Calculated properties

At the PBEsol+DMFT level, monoclinic Cu2VTeS3 in Cm ((001) plane strained biaxially by +1.5%, remaining dimensions unchanged) shows a largest lasting moment of a d shell in the paramagnet of 0.057 μB, a largest instantaneous moment of a d shell of 1.758 μB and a mass enhancement of the quasiparticles of 1.018.

According to PBEsol+DMFT, V2Al3 in C2/m has a largest lasting moment of a d shell in the paramagnet of 0.214 μB, a largest instantaneous moment of a d shell of 1.899 μB and a mass enhancement of the quasiparticles of 1.274.

According to PBEsol+DMFT, trigonal CaYNi2As2 in P-3m1 has a largest lasting moment of a d shell in the paramagnet of 0.068 μB, a largest instantaneous moment of a d shell of 0.946 μB and a mass enhancement of the quasiparticles of 1.260.

According to PBEsol+DMFT, Ni2Al in Fd-3m has a largest lasting moment of a d shell in the paramagnet of 0.121 μB, a largest instantaneous moment of a d shell of 1.012 μB and a mass enhancement of the quasiparticles of 1.461.

At the PBEsol+DMFT level, orthorhombic molybdenum hemicarbide (Mo2C) in Pnnm (constrained to the Nb2C lattice) shows a largest lasting moment of a d shell in the paramagnet of 0.112 μB, a largest instantaneous moment of a d shell of 1.776 μB and a mass enhancement of the quasiparticles of 1.136.

At the PBEsol+DMFT level, orthorhombic Sr2IrRhIn4 in Amm2 shows a largest lasting moment of a d shell in the paramagnet of 0.044 μB, a largest instantaneous moment of a d shell of 1.075 μB and a mass enhancement of the quasiparticles of 1.018.

At the PBEsol+DMFT level, epsilon-titanium(II) oxide shows a largest lasting moment of a d shell in the paramagnet of 0.080 μB, a largest instantaneous moment of a d shell of 1.476 μB and a mass enhancement of the quasiparticles of 1.214.

At the PBEsol+DMFT level, MgCrBr6 in R-3 shows a largest lasting moment of a d shell in the paramagnet of 2.743 μB and a largest instantaneous moment of a d shell of 3.081 μB.

According to PBEsol+DMFT, orthorhombic Ti2HfSn in Cmcm has a largest lasting moment of a d shell in the paramagnet of 0.170 μB, a largest instantaneous moment of a d shell of 1.667 μB and a mass enhancement of the quasiparticles of 1.172.

According to PBEsol+DMFT, 2H-niobium(IV) sulfide in P6_3/mmc (+1% axial strain in the [11-20] direction) has a largest lasting moment of a d shell in the paramagnet of 0.248 μB, a largest instantaneous moment of a d shell of 1.690 μB and a mass enhancement of the quasiparticles of 1.174.

At the PBEsol+DMFT level, monoclinic CoAlSi in P2_1/m shows a largest lasting moment of a d shell in the paramagnet of 0.088 μB, a largest instantaneous moment of a d shell of 1.295 μB and a mass enhancement of the quasiparticles of 1.166.

According to PBEsol+DMFT, tetragonal CoCu8 in I4/mmm has a largest lasting moment of a d shell in the paramagnet of 1.250 μB, a largest instantaneous moment of a d shell of 1.677 μB and a mass enhancement of the quasiparticles of 3.142.